DFT results

Compound & Space group & Case & Method & Remark & Result \\
\hline
Ba$_6$ZrO$_8$ & I4/mmm & Sr$_{\mathrm{Ba}}$ defect, 1 out of 12 & PBEsol & - & calculated largest gap near E$_F$ 2.679 eV; calculated highest occupied to lowest unoccupied eigenvalue gap 2.679 eV \\
LaIr & P63/mmc & - & HSE12s & - & average DOS within approximately ±0.4 eV of the Fermi level 0.336 states/eV per atom \\
ordered RhZn$_2$Ge$_{0.5}$Si$_{0.5}$ & P-6m2 & - & PBEsol & - & frequency of the lowest Γ-point optical mode (negative values denote imaginary frequencies) 76.15 cm-1 \\
Pd4Cu3Sn2 & C2/m & - & HSE06 & - & average DOS within approximately ±0.4 eV of the Fermi level 0.241 states/eV per atom \\
Sn$_2$Si$_6$C$_7$Ge & Cm & As$_{\mathrm{C}}$ defect (site 2 of 7), 1 out of 14 & r2SCAN & - & energy of substitution 3.09 eV \\
Ta$_3$Mo$_5$ & I4mm & neutral V$_{\mathrm{Ta}}$ defect (next to 8 Mo and 6 Ta), 32-atom supercell & PBEsol & - & average DOS within approximately ±0.4 eV of the Fermi level 0.636 states/eV per atom \\
(100)-oriented AgCuHgSiS$_4$ surface & I-4 & film 13.8 angstroms in thickness & PBEsol & - & γ$_{surf}$ 0.65 J/m² \\
plutonium ditelluride & P4/nmm & - & BEEF-vdW & doubtful: it includes the strain energy of another functional's geometry & formation energy -0.99 eV per atom \\
ScTiMn$_4$ & F-43m & Zr$_{\mathrm{Sc}}$ defect, 1 out of 4 & r2SCAN & doubtful & average DOS within approximately ±0.4 eV of the Fermi level 0.758 states/eV per atom; spin polarisation near the Fermi level 37.05 %; total magnetic moment per cell 14.71 μB; largest on-site spin moment 1.592 μB \\
MgB4 & Pnma & Ag substituting for Mg, 1 in 8 & PBEsol & - & energy of substitution 2.18 eV \\
Sc$_4$RhPt$_2$Pd & R-3m & neutral Pt$_{\mathrm{Pd}}$ defect, pure-element reservoirs, 32-atom supercell & OFR2 & doubtful: it includes the strain energy of another functional's geometry & energy of formation -0.59 eV \\
BaWN3 & C2/m & (010) surface, 3.9 Å film & vdW-DF-cx & - & E$_{vac}$ − E$_{VBM}$ 2.50 eV \\